First-principles data

r²SCAN+rVV10 predicts that triclinic PdGaF7 (P-1) has a mass per unit volume of 4.91 g cm⁻³, an energy relative to the most stable decomposition products of 66 meV/atom and a cohesive energy of 3.53 eV/atom.

DFT (PBEsol) gives the (010) surface of orthorhombic LaCeNiCu2 (Cmcm) a vacuum work function of 2.8 eV.

r²SCAN+rVV10 predicts that triclinic NiSe6I2 (P-1) has a formation energy from the elements of -0.1 eV/atom.

r2SCAN meta-GGA gives rhombohedral Mg2Ti3Pt23 (R-3m) a mass per unit volume of 18.32 g cm⁻³, an energy relative to the most stable decomposition products of 28 meV/atom, a cohesive energy of 5.90 eV/atom and a total density of states (TDOS) at E_F of 0.77 per eV per atom.

r2SCAN meta-GGA gives tetragonal MnIr2Cu (P4/nmm) a formation energy from the elements of -0.2 eV/atom.

HSE06 hybrid DFT predicts that monoclinic Hf2O2SeS (P21) has a calculated VBM–CBM gap of 3.6 eV.

r2SCAN meta-GGA predicts that the (11-1) surface of HfV2O7 (C2) has a surface energy σ of 0.8 J/m^2.

HSE06 hybrid DFT predicts that tetragonal Rb2MgO2 (I-42d) has a formation energy from the elements of -1.5 eV/atom.

r2SCAN meta-GGA gives HfZrTa2N6 (Amm2) a volume per atom of 11 Å3/atom.

r2SCAN meta-GGA predicts that monoclinic BeSiAsP (Cc) has a volume per atom of 18 Å3/atom.

r²SCAN+rVV10 gives tetragonal YGeCl (P4/nmm) a total magnetic moment per atom of 0.0 μB per atom.

r2SCAN meta-GGA gives hexagonal TaNb2CdP2S2 (P-6m2) a mass per unit volume of 6.87 g cm⁻³, an energy relative to the most stable decomposition products of 45 meV/atom, a cohesive energy of 5.33 eV/atom and a total density of states (TDOS) at E_F of 0.29 per eV per atom.

HSE06 hybrid DFT gives tetragonal Ba2LaAlO5 (I4/mcm) a formation energy from the elements of -2.9 eV/atom.

r2SCAN meta-GGA gives Pd16SiBi7 (I4/mmm) a formation energy from the elements of -0.2 eV/atom.

r2SCAN meta-GGA predicts that the (10-10) surface of hexagonal GaN (P6cc) has a valence band maximum below the vacuum level of 5.8 eV. In the lab, GaN (P63mc) shows an ionisation energy of 7.5 eV (p-type; sum of electron affinity and band gap).

r2SCAN meta-GGA gives gunningite (ZnSO4·H2O) a rigidity modulus of 28 GPa and a Young's modulus E of 73 GPa.